We ran r2SCAN molecular dynamics on one impact of a neutral 25 eV He atom on bare W(100) (incident along the normal, on a line that passes 0.93 Å from W at the top and 1.44 Å from W 1.5 Å below the top, slab at 0 K) (remark: not checked against measurements; one trajectory, not a mean) and found that its relaxed depth d of the He that remains, measured down from the host's highest atom is 4.7 Å, its distance from the He that stays to the nearest W atom (after relaxing) is 1.91 Å and its broken-bond count in the slab among the atoms that remain, after relaxation is 0.00.